Computed values

At the r2SCAN+rVV10 level, the reaction Al(CH3)2* → AlCH3* + CH3(g) (desorption of a radical) at a surface P atom on otherwise clean InP(110) (1.47 nm² cell) shows a r_Al-C of the bond to be broken, before breaking of 1.95 Å.